DFT results

r²SCAN predicts that an O atom (bonded to 2 In, 1 Ga and 1 Zn; 3.24 Å from the defect) at interstitial H (charge -1; as a hydroxyl; nearest metals Zn at 2.4 Å, Zn at 2.5 Å, In at 2.6 Å, Zn at 3.0 Å and Ga at 3.4 Å) in glassy InGaZnO4 (remark: such values missed their lab check; a learned potential made the glass; metals trap two of the electrons, and in HSE06 such forms are almost never as stable as charge +1; the sign means little, as η is near 1) has a ¹⁷O quadrupole coupling C_Q (eQV_zz/h) of -2.42 MHz and an EFG asymmetry parameter η of 0.98.